First-principles data

With DFT (r2SCAN), we obtain for an iridium dopant on a hafnium site in monoclinic HfO2 (net spin 0 μB at charge -1 and 1 μB at charge -2) (remark: a lower electronic state was found; one charge is never the lowest (negative U); such values missed their lab check) a relaxation energy (charge -1, from the geometry of charge -2) of 3.12 eV.

Calculations on interstitial C in alpha-quartz SiO2 [P3221] (net spin 1 μB at charge -1 and 0 μB at charge -2) with DD-r2SCAN (remark: such values missed their lab check) yield a relaxation energy (charge -1, from the geometry of charge -2) of 1.40 eV, a Huang Rhys factor (charge -1, from the geometry of charge -2) of 25, an effective phonon energy (charge -1, along the -1/-2 configuration coordinate) of 48 meV, a relaxation energy (charge -2, from the geometry of charge -1) of 1.44 eV, a Huang Rhys factor (charge -2, from the geometry of charge -1) of 24 and an effective phonon energy (charge -2, along the -1/-2 configuration coordinate) of 53 meV.